* SrTe(100) [Fm-3m] grown on GaBO3(10-14) [R-3c]: r²SCAN+rVV10 with HSE06 band edges valence offset (film less substrate) 3.93 eV, conduction offset (film less substrate) -0.181 eV
* Co2MnSi(111) [Fm-3m]/CaF2(111) [Fm-3m] interface: r²SCAN+rVV10 with HSE06 band edges (remark: this method failed a lab check: a barrier's change between two metals on one substrate) electron barrier 2.66 eV, hole barrier 6.83 eV
* AgI(110) [F-43m] grown on HfSiO4(101) [I41/amd]: r²SCAN+rVV10 with HSE06 band edges valence offset (film less substrate) 1.80 eV, conduction offset (film less substrate) -3.22 eV
* NiSb2(010) [Pnnm] on top of TeO3(01-12) [R-3c], fit 2: r²SCAN+rVV10 (remark: this method failed a lab check: work of separation) work of separation 2.08 J/m²